At the DFT-PBE level, CdHgTe2 (Cm) (remark: doubtful: it includes the strain energy of another functional's geometry) shows an energy relative to the Cm ordering with 39% unlike pairs of -0.716 meV per atom.
At the DFT-r2SCAN level, monoclinic Ni4B3 shows a near-Fermi-level density of states (DOS, window half-width ≈ 0.4 eV) of 0.401 states/eV per atom.
At the MACE-MPA-0 (machine-learned potential) level, ZrHf3Si4 (Cmc2_1) (Cmc21 configuration, 40% heteroatomic pairs) shows an E_form of -0.86 eV/atom.
According to DFT-PBE, Ca3TiCAs2 (P-6m2) has a unit-cell parameter a of 3.821 Å, a cell length c of 12.88 Å, a volumetric mass density of 3.366 g/cm3 and an average nearest-neighbor distance of 2.628 Å.
At the DFT-PBE level, ScZr2Al (Fm-3m) shows an E_form of -0.12 eV/atom.
According to MACE-MPA-0 (machine-learned potential), TaTiCo6 (P-6m2) has a cell volume per atom of 12.1 A^3/atom.
At the rev-vdW-DF2 level, Ga2B2N3P (Pmm2) shows a unit-cell parameter a of 3.053 Å, a unit-cell edge length b of 6.707 Å, a cell length c of 5.334 Å, a volumetric mass density of 3.559 g/cm3 and an average nearest-neighbor distance of 1.709 Å.
According to DFT-HSE06, a 2D sheet of TiS2 has a calculated energy band gap of 0.47 eV.
At the DFT-PBE level, Sb4Bi3Br3 (C2/m) (at 1 GPa) (remark: doubtful) shows a near-Fermi-level density of states (DOS, window half-width ≈ 0.2 eV) of 0.449 states/eV per atom.
At the DFT-PBE level, W2CoAl5 (P4/mmm) shows a near-Fermi-level density of states (DOS, window half-width ≈ 0.2 eV) of 0.406 states/eV per atom, an electron spin polarization in an energy window around E_F of -55.90 % and a largest single-site spin moment (m_max) of 1.302 μ_B.
At the LAK level, In2BP2As (P3m1) shows an E_form of 0.02 eV/atom.
According to DFT (LDA), PbTi2SiO8 (P3m1) has a conduction-band effective mass of 0.73 m_e.
At the DFT-PBE level, a sheet of PtSe2 shows an E_vac − E_CBM of 4.35 eV.
At the DFT-PBEsol level, Sr2ZrHfO6 (Amm2) shows an E_form of -3.42 eV/atom.
According to DFT-r2SCAN, LiBiO3 (R-3) has a conduction-band effective mass of 0.39 m_e.
According to revPBE, Li4In2SbAs (P4/mmm) (remark: doubtful) has a near-Fermi-level density of states (DOS, window half-width ≈ 0.2 eV) of 0.274 states/eV per atom.
According to DFT (LDA), eta-Fe2C ((100) in-plane biaxial strain of -1.5%) has a total magnetic moment per atom of 1.03 Bohr magnetons per atom. In the lab, unstrained Fe2C (ε) shows a saturation moment per atom of 1.15 μB.
According to SevenNet-0 (machine-learned potential), Ge2HfN4 (Cc) ((100) plane strained biaxially by +1.5%, remaining dimensions unchanged) has a ΔE vs. the undeformed cell of 5.554 meV per atom and an avg. in-plane stress (+ = tension) of 4.709 GPa.
At the DFT-PBEsol level, Nb2W3C2N3 (Pm) ((010) in-plane biaxial strain of +1%) shows a near-Fermi-level density of states (DOS, window half-width ≈ 0.2 eV) of 0.173 states/eV per atom.
According to DFT-PBE, AuAgIn6 (R-3m) has a calculated energy band gap of 0.00 eV.
At the PBE+U level, Na2VSi3O9 (R3) shows a largest single-site spin moment (m_max) of 1.020 μ_B.
According to SevenNet-l3i5 (machine-learned potential), InGa2AlO6 (Cm) has an arithmetic mean of the Voigt and Reuss shear moduli of 63.80 GPa, a polycrystalline Young's modulus (Hill) of 167.0 GPa, a Poisson's ratio ν_H in the Hill approximation of 0.309, a polycrystalline P-wave velocity of 6.536 km/s, a transverse elastic wave velocity in the polycrystal of 3.438 km/s and an elastic Debye temperature θ_D of 505.5 K.
At the PET-MAD-S 1.6 (machine-learned potential) level, Pb2ZrNbO6 (P4/mmm) shows a cell volume per atom of 13.8 A^3/atom.
At the DFT-r2SCAN level, Cd3MnTe4 (Pmm2) shows a total magnetic moment per atom of 0.00 Bohr magnetons per atom.